Calculated properties

In$_2$O$_3$(100)/MgPdF$_6$(01-12) stack by r2SCAN+rVV10 => W$_{sep}$ 0.86 J/m², potential step due to the interface dipole -0.92 eV
MoN(10-10)/SrTiO$_3$(100) stack by r2SCAN+rVV10 (remark: this method failed a lab check: work of separation) => W$_{sep}$ 1.86 J/m²
SiO$_2$(101) [I-42d]/cubic GaN(110) stack by r2SCAN+rVV10 => W$_{sep}$ 1.90 J/m², potential step due to the interface dipole 1.02 eV
TaP(001)/ScAlN$_2$(010) [wurtzite (10-10)] stack by r2SCAN+rVV10 (remark: this method failed a lab check: work of separation) => W$_{sep}$ 1.51 J/m²
Pt(111) on AlPO4(10−12) (berlinite structure) by r2SCAN+rVV10 (remark: this method failed a lab check: a work of adhesion's change between two substrates) => W$_{sep}$ 0.73 J/m², work of adhesion (capped at twice the metal surface energy) 0.73 J/m², equilibrium wetting angle θ$_{eq}$ 131 °
NbP(001)/AuSn(10-11) stack by r2SCAN+rVV10 (remark: the work of separation and contact potential missed their lab checks) => W$_{sep}$ 1.66 J/m²
TaTe$_2$(20-1)/Si$_2$N$_2$O(100) stack by r2SCAN+rVV10 (remark: this method failed a lab check: work of separation) => W$_{sep}$ 0.34 J/m²
SiO$_2$(001) (α-cristobalite structure) with a Pt(001) overlayer by r2SCAN+rVV10 (remark: this method failed a lab check: a work of adhesion's change between two substrates) => W$_{sep}$ 0.51 J/m², work of adhesion (capped at twice the metal surface energy) 0.51 J/m², equilibrium wetting angle θ$_{eq}$ 143 °